Calculated properties

alpha-aluminium oxide, Cu$_{i}$-N$_{O}$ associate, charge +3, spin 3/2, about C1 symmetry, nucleus: N with 1 Cu at 1.93 Å and 4 Al at 1.96 to 2.27 Å, part of the defect and with the most spin by HSE06 -> ¹⁴N HFC principal value A$_{ii}$ (lowest in magnitude) -8.69 MHz, principal component of A(¹⁴N) with the second-largest magnitude 10.2 MHz, A(¹⁴N) principal value (largest in magnitude) 28.5 MHz, core spin-polarisation contribution to the ¹⁴N Fermi contact term -18.1 MHz
Mo/o-Hf$_{0.5}$Zr$_{0.5}$O$_2$/Mo stack in short circuit ((001)-oriented Pca2_1 film, (110)-oriented metal), 8 cation planes thick, ordered alloy, bcc Mo strained to fit the film, abrupt single-domain model, polarization counted from cubic fluorite, with Ti in place of all the outermost cations at its top interface, at the bottom electrode by TASK on r2SCAN+rVV10 geometries (remark: the same calculation in r2SCAN+rVV10 missed its lab check; includes any change in the interface's bonding) -> n-type SBH difference between polarization states (away from minus toward the electrode) 0.07 eV
HfB2 (P6/mmm), H migration by the interstitial mechanism by r²SCAN (remark: not checked against measurements) -> energy barrier to diffusion parallel to the (001) plane uncorrected for zero-point vibrations 0.57 eV, (001) in-plane migration barrier with zero-point correction 0.53 eV
amorphous In-Ga-O with In:Ga = 2:1, Ga atom (bonded to 5 O; 3.79 Å from the defect) at an O vacancy (charge 0; the missing O was bonded to 4 In; nearest metals In at 1.8 Å, In at 1.9 Å, In at 2.4 Å, In at 2.5 Å and Ga at 3.5 Å) by LAK on r2SCAN geometries (remark: such values missed their lab check; a learned potential made the glass) -> ⁷¹Ga quadrupolar coupling constant C_Q 15.8 MHz